First-principles data

O_3≡Si• defect near the SiO2/Si(111) interface (model 2), 1.2 Å into the amorphous SiO2 from interface 1, total charge 0, reaction: Si• + H2 → Si-H + H by LC-ωPBE (remark: one path at one site in one model; the same calculation in HSE06 missed its lab check) → forward reaction barrier 0.48 eV, activation energy of the reverse reaction 0.26 eV, total-energy change from initial to final state 0.22 eV
regular O atom near the interface of SiO2 on Si0.75Ge0.25(001) strained to Si, 0.5 Å into the amorphous SiO2 from interface 2, total charge +1, reaction: H in a bond of the channel → H on the interface's O by r²SCAN (remark: one path at one site in one model; an end point may not be fully relaxed; the reactants have a lower arrangement; not checked against measurements) → forward reaction barrier 1.26 eV, total-energy change from initial to final state 0.24 eV